Calculated properties

[LAK on r2SCAN geometries] low-density a-InGaZnO4 model with ρ = 5.24 g·cm⁻³, Ga atom (bonded to 4 O; 3.62 Å from the defect) at interstitial H (charge -1; as a hydroxyl; nearest metals Zn at 2.7 Å, In at 2.7 Å, Ga at 3.0 Å, Ga at 3.1 Å and In at 3.2 Å) (remark: such values missed their lab check; a learned potential made the glass; metals trap two of the electrons, and in HSE06 such forms are almost never as stable as charge +1; includes a lasting rearrangement of the glass): ⁷¹Ga quadrupolar coupling constant C_Q = -8.4 MHz